## orthorhombic Cu2KS3 (Cmcm)
r2SCAN+rVV10 results
remark: the crystal is unstable
decomposition energy for release of solid S: -0.15 eV per S atom

## tetragonal Sn4FeMn (I422)
PBEsol+DMFT at 600 K with a fixed double counting, paramagnetic results
DMFT spectral gap in the paramagnetic state: 0.0 eV
largest equal-time local moment along one axis in DMFT: 3.15 μ_B
maximum persistent local moment μ_loc (one Cartesian component, paramagnetic DMFT): 2.82 μ_B

## LiGaGe-type lithium zinc antimonide
r2SCAN results
density ρ: 5.31 g/cm^3
energy relative to competing phases: -45 meV atom⁻¹
cohesive energy per atom: 2.32 eV per atom
observed: density = 5.222 g/cm³ (GaGeLi type)

## hexagonal Ti3ZnN2 (P63/mmc)
r2SCAN+DMFT at 600 K results
magnetic-ion contribution to the states at the poorer edge of the DMFT gap (0 if there is no gap or a wide band sets it): 0.00 %

## orthorhombic VMg2O3 (Immm)
r2SCAN+U results
formation enthalpy: -2.74 eV per atom

## LiAgF2 (R-3m)
r2SCAN results
density ρ: 5.35 g/cm^3
energy relative to competing phases: 28 meV atom⁻¹
cohesive energy per atom: 3.69 eV per atom

## tetragonal WHfN2 (P4/mmm), NM calculation
r2SCAN results
cell volume per atom: 10.8 Å³ per atom

## hexagonal Ti6Si2B (P-62m)
derived from r2SCAN and from the RPA on formation and cohesion (on r2SCAN's orbitals) results
−ΔHf/V from the RPA: 7.11 kJ/cm³

## (310)-oriented tetragonal TiHfBa2O6 surface (P4mm)
r2SCAN results
surface energy γ: 1.35 J/m2

## monoclinic Mn3CrP4 (Pm)
the RPA on a reaction (on r2SCAN's orbitals, with some energies from r2SCAN) results
remark: from its rivals
mean discharge potential against lithium with a lower cut-off of 0.05 V from the random-phase approximation (RPA): 0.74 V

## triclinic Pd13Ni2 (P-1)
r2SCAN results
incompressibility: 181 GPa

## (221)-oriented orthorhombic AlCu4Y surface (Cmmm)
r2SCAN results
E_vac − EF: 3.87 eV